Computed values

Task: estimate the r2SCAN+rVV10 result for Ag3TaSe4 (P-43m).
Answer: root-mean-square displacement of Ag along one axis at 298 K 0.189 Å, root-mean-square displacement of Ta along one axis at 298 K 0.114 Å and root-mean-square displacement of Se along one axis at 298 K 0.152 Å

Q: What does r2SCAN+rVV10 give for 3R-WS₂ (#160)?
A: The root-mean-square displacement of W along one axis at 298 K is 0.063 Å and the root-mean-square displacement of S along one axis at 298 K is 0.073 Å.

Q: What does r2SCAN+rVV10 give for beta-K₂Te₂ (#194)?
A: The root-mean-square displacement of K along one axis at 298 K is 0.178 Å and the root-mean-square displacement of Te along one axis at 298 K is 0.169 Å.

Q: What does DFT (r2SCAN) give for Ag₆PdF₁₂ (#148)?
A: The root-mean-square displacement of Ag along one axis at 298 K is 0.135 Å, the root-mean-square displacement of Pd along one axis at 298 K is 0.109 Å and the root-mean-square displacement of F along one axis at 298 K is 0.169 Å.

Q: What does r2SCAN+U give for FeSb2O6 (P42/mnm)?
A: The root-mean-square displacement of Fe along one axis at 298 K is 0.064 Å, the root-mean-square displacement of Sb along one axis at 298 K is 0.050 Å and the root-mean-square displacement of O along one axis at 298 K is 0.073 Å.

Q: What does DFT (r2SCAN) give for ZnIrF₆ (#148)?
A: The root-mean-square displacement of Zn along one axis at 298 K is 0.110 Å, the root-mean-square displacement of Ir along one axis at 298 K is 0.094 Å and the root-mean-square displacement of F along one axis at 298 K is 0.128 Å.

Task: estimate the r2SCAN+rVV10 result for In2SbAs (P-4m2).
Answer: root-mean-square displacement of In along one axis at 298 K 0.120 Å, root-mean-square displacement of Sb along one axis at 298 K 0.111 Å and root-mean-square displacement of As along one axis at 298 K 0.109 Å

Task: estimate the DFT (r2SCAN) result for SrBr₂·H₂O (#62).
Answer: root-mean-square displacement of Sr along one axis at 298 K 0.142 Å, root-mean-square displacement of O along one axis at 298 K 0.143 Å, root-mean-square displacement of H along one axis at 298 K 0.269 Å and root-mean-square displacement of Br along one axis at 298 K 0.136 Å